r²SCAN run on NOScZr (space group P4/mmm, #123) finished: net magnetization = 0.00 μB per atom
r²SCAN run on Li2S3Zr (space group C2/c, #15) finished: net magnetization = 0.00 μB per atom
r²SCAN run on CaOs4Y (space group F-43m, #216) finished: net magnetization = 0.26 μB per atom
r²SCAN run on As2FeP2 (space group C2221, #20) finished: net magnetization = 0.00 μB per atom